DFT results

TlSrPS4 (#62) / r2SCAN+rVV10 / elastic stiffness C44 15.0 GPa / elastic stiffness C55 21.7 GPa / elastic stiffness C66 8.2 GPa
Hg3AsSe4Br (P63mc) / r2SCAN+rVV10 / elastic stiffness C11 72.7 GPa / elastic stiffness C12 31.5 GPa / elastic stiffness C13 20.4 GPa / elastic stiffness C33 28.0 GPa / elastic stiffness C44 12.3 GPa
BaCaAuSi3 (#69) / r²SCAN / elastic stiffness C11 172 GPa / elastic stiffness C12 26.2 GPa / elastic stiffness C13 46.5 GPa / elastic stiffness C22 105 GPa / elastic stiffness C23 26.5 GPa / elastic stiffness C33 168 GPa
Rb4SnS4 (#218) / r2SCAN+rVV10 / elastic stiffness C11 39.2 GPa / elastic stiffness C12 14.5 GPa / elastic stiffness C44 6.9 GPa